Calculated properties

DFT (r2SCAN) predicts that dysprosium pyrogermanate (P21/c, no. 14) (temperature: 300) has a κL along the highest-κ direction at 300 K (r2SCAN, BTE) of 2.49 W/mK, a κL (avg., isotopically pure, 300 K, r2SCAN-BTE) of 2.14 W/mK, a four-phonon contribution to the total scattering rate of heat-carrying phonons at 300 K (BTE, r2SCAN) of 11 % and a Λ50 at 300 K (phonon BTE, r2SCAN) of 12.5 nm.